Within DFT (PBEsol), P substituting for Ge (site 4 of 12) in SnGe3 (Cm) (1 in 36) is found to have a substitution energy of 0.54 eV. Within BEEF-vdW, an antimony substitutional on silicon (site 1 of 2) in Ti₂Si₃ (Fmmm, orthorhombic) (1 in 18) is found to have a substitution energy of 0.62 eV.